Computed values

harmonic transition-state theory on r²SCAN+rVV10//rev-vdW-DF2 predicts that the reaction Ru(PhEt)* + O* → Ru* + cyclo[C(CH2CH3)CH(O)CHCHCHCH]* on Ru(10-11) (PhEt: ethylbenzene) (remark: the same calculation in rev-vdW-DF2 missed its lab check on barriers; the saddle is only one stage's, and another may be higher; DFT didn't follow the whole path) has a log10 k<sub>fwd</sub> (s⁻¹ per site, unit coverages) at 200 °C of -13.0, a log10 k<sub>fwd</sub> (s⁻¹ per site, unit coverages) at 300 °C of -8.6, a log10 k<sub>fwd</sub> (s⁻¹ per site, unit coverages) at 400 °C of -5.5 and a log10 of the reverse rate constant in s⁻¹ at 300 °C, per site at unit coverages of -0.9.

harmonic transition-state theory on optB88-vdW//rev-vdW-DF2 predicts that the reaction Ir(C2H4)2(Cp)* → Ir(C2H4)(Cp)* + C2H4* on Ir(111) precovered with 3.7 NH per nm² (1.61 nm² cell) (remark: the same calculation in rev-vdW-DF2 missed its lab check on clean surfaces' barriers; the layer has a lower arrangement that the search missed; the search may have missed a lower arrangement of the layer; a lower path, on which other bonds change too, may exist; DFT didn't follow the whole path; may be too fast, as any rise to the separated fragments isn't counted) has a log10 of the forward rate constant in s⁻¹ at 200 °C of -6.9, a log10 of the forward rate constant in s⁻¹ at 300 °C of -3.6, a log10 of the forward rate constant in s⁻¹ at 400 °C of -1.3 and a log10 of the probability of reaction per impinging gas molecule at 300 °C, provided the layer does not block it of -12.1.

harmonic transition-state theory on rev-vdW-DF2 predicts that the reaction RhCp(CO)2* → RhCp(CO)* + CO* on Rh(211) precovered with 7.3 CO per nm² (periodic surface cell of 1.78 square nanometres) (remark: this method missed its lab check on clean surfaces' barriers; may be too fast, as any rise to the separated fragments isn't counted) has a log10 of the forward rate constant in s⁻¹ at 200 °C of 11.7, a log10 of the forward rate constant in s⁻¹ at 300 °C of 11.9, a log10 of the forward rate constant in s⁻¹ at 400 °C of 12.1 and a log10 of the probability of reaction per impinging gas molecule at 300 °C, provided the layer does not block it of 0.0.

harmonic transition-state theory on optB88-vdW//rev-vdW-DF2 predicts that Mo(CH<sub>2</sub>CHCHCH<sub>2</sub>)<sub>3</sub>(ads) → Mo(CH<sub>2</sub>CHCHCH<sub>2</sub>)<sub>2</sub>(CH<sub>2</sub>CHCHCH)(ads) + H(ads) on Mo(110) at a CH<sub>2</sub>CHCHCH<sub>2</sub> precoverage of 1.7 nm⁻² (periodic surface cell of 1.75 square nanometres) (remark: the same calculation in rev-vdW-DF2 missed its lab check on clean surfaces' barriers; may be too fast, as any rise to the separated fragments isn't counted) has a log10 of the forward rate constant in s⁻¹ at 200 °C of 12.0, a log10 of the forward rate constant in s⁻¹ at 300 °C of 12.3 and a log10 of the forward rate constant in s⁻¹ at 400 °C of 12.4.

harmonic transition-state theory on RPBE//rev-vdW-DF2 gives the reaction Mo(PF3)3* → Mo(PF3)2* + PF3* on Si-terminated hexagonal MoSi2(10-11) a log10 of the forward rate constant in s⁻¹ at 200 °C of -2.8, a log10 of the forward rate constant in s⁻¹ at 300 °C of 0.1, a log10 of the forward rate constant in s⁻¹ at 400 °C of 2.2 and a log10 of the reverse rate constant in s⁻¹ at 300 °C, per site at unit coverages of 2.4.

harmonic transition-state theory on rev-vdW-DF2 gives the elementary step CHNH<sub>2</sub>* → NH<sub>2</sub>* + CH* over Al/Cu-terminated CuAl<sub>2</sub>(101) (θ phase) (remark: this method missed its lab check on barriers) a log10 of the forward rate constant in s⁻¹ at 200 °C of 3.2, a log10 of the forward rate constant in s⁻¹ at 300 °C of 5.0, a log10 of the forward rate constant in s⁻¹ at 400 °C of 6.4 and a log10 of the reverse rate constant in s⁻¹ at 300 °C, per site at unit coverages of -1.7.

harmonic transition-state theory on RPBE//rev-vdW-DF2 gives surface decomposition of CH<sub>3</sub>C(CH<sub>2</sub>)N* to CH<sub>2</sub>C(CH<sub>2</sub>)N* + H* on the Al termination of NiAl(100) a log10 of the forward rate constant in s⁻¹ at 200 °C of 3.8, a log10 of the forward rate constant in s⁻¹ at 300 °C of 5.3, a log10 of the forward rate constant in s⁻¹ at 400 °C of 6.4 and a log10 of the reverse rate constant in s⁻¹ at 300 °C, per site at unit coverages of -1.8.